The (211) surface of Ag3SnGe3SiP6 (space group I222) was studied in r²SCAN+rVV10 (remark: may be polar), where its surface energy γ equals 1.02 J m-2.
V2RuSi (space group Pma2) (spin-orbit: if heavy) was studied in linear response in r²SCAN, where its λ_ep equals 0.43.
TiNbVB₆ (space group P-6m2) was studied in DFT (r2SCAN), where its formation energy equals -0.87 eV/atom.
CoNi2Ga2Ge (space group Cmcm) was studied in DFT (r2SCAN), where its total magnetic moment per atom equals 0.00 μB/atom.
CaLaAs2 (space group P63/mmc) was studied in hybrid DFT (HSE06), where its theoretical direct band gap equals 1.32 eV.
Within DFT (r2SCAN), a (100)-oriented Na₄AgAu surface (space group I422) is found to have a surface energy γ of 0.40 J m-2.
Within DFT (r2SCAN), Tl₂Pd₃PtSe₆ (space group R-3m) is found to have a formation energy of -0.49 eV/atom.
Within DFT (r2SCAN), NbSiSe (space group P4/nmm) is found to have a bulk modulus K of 51 GPa.
BeTiN₂ (space group Pna2₁) was studied in DFT (r2SCAN), where its volumetric mass density equals 3.64 g/cm3, its formation energy with respect to competing phases equals 91 meV atom⁻¹ and its cohesive energy equals 5.92 eV/atom.
a (100)-oriented Fe₈Co₃Ni surface (space group P4/mmm) was studied in DFT (r2SCAN), where its surface energy γ equals 2.56 J m-2.
Ta₂GaC MAX phase (space group P6₃/mmc) was studied in DFT (r2SCAN), where its volumetric mass density equals 13.00 g/cm3, its formation energy with respect to competing phases equals -11 meV atom⁻¹, its cohesive energy equals 7.17 eV/atom and its Fermi-level density of states equals 0.38 per eV per atom. In the lab, it shows a density of 13.01 g/cm³ (X-ray diffraction).
Within r²SCAN+rVV10, Cs₂BeGeTe₄ (space group C2/c) is found to have a total magnetic moment per atom of 0.00 μB/atom.
Tl₂HgS₄ (space group P-42m) was studied in r²SCAN+rVV10, where its volumetric mass density equals 6.65 g/cm3, its formation energy with respect to competing phases equals 78 meV atom⁻¹ and its cohesive energy equals 2.72 eV/atom.
ScHf3N (space group Pmn21) was studied in DFT (r2SCAN), where its volumetric mass density equals 10.57 g/cm3, its formation energy with respect to competing phases equals 73 meV atom⁻¹, its cohesive energy equals 6.39 eV/atom and its Fermi-level density of states equals 0.68 per eV per atom.
Ga₂OF₄ (space group Cc) was studied in DFT-PBEsol, where its total magnetic moment per atom equals 0.00 μB/atom.
Ba3ReN4H (space group I4/mcm) was studied in r²SCAN with the gap of HSE06, with independent particles, where its k_film(193 nm) equals 1.12 and its film RI at 193 nm equals 2.40.
Zn₂Ti₃O₈ (space group P-1) was studied in PBE0, of the electrons alone, at long wavelengths, where its refractive index n equals 2.165 and its birefringence equals 0.312.
The (010) surface of NdCrB4 (space group Pbam) was studied in DFT (r2SCAN), where its work function φ equals 3.67 eV.
layered trirutile LiNbMoO₆ was studied in r²SCANh, where its formation energy equals -2.47 eV/atom.
Within hybrid DFT (HSE06), K3In3Ge12Si8 (space group Pm-3n) is found to have a theoretical direct band gap of 1.16 eV.
Within AMSET (on r²SCAN's bands), LaGaGeO₅ (space group Pbam) (wavelength: 193, thickness: 1200, diameter: 40, bias: 3, gap: G0W0, bands: semilocal) is found to have an electron mobility (μ_e) in the PD of 118.9 cm2/V·s and a photodiode hole mobility μ_h of 4.7 cm2/V·s.
Within strained cells' stresses (r²SCAN+rVV10), BaSe₂ (space group C2/c) (temperature: 600, bands: hse06, carriers: electrons, doping: 19) is found to have a longitudinal elastic constant c_l (input to AMSET) of 51 GPa.
a (100)-oriented C₅H₈ON₂F₄ surface (space group C2/c) was studied in r²SCAN+rVV10, where its surface energy γ equals 0.14 J m-2.
Cs3KHf2O6 (space group P-1) was studied in Boltzmann equation in the hybrid HSE06, where its HSE06 BTE fraction of phonon thermal conductivity arising from intermode tunneling at 300 K equals 32.00 %, its lattice thermal conductivity anisotropy ratio κ_max/κ_min at 300 K (BTE, HSE06) equals 2.68, its κ_L along the lowest-κ direction at 300 K (HSE06, BTE) equals 0.56 W/m·K, its avg. phonon linewidth/frequency (300 K, BTE, HSE06) equals 5.00 % and its κ_l,avg (HSE06, T = 300 K) equals 0.90 W/m·K.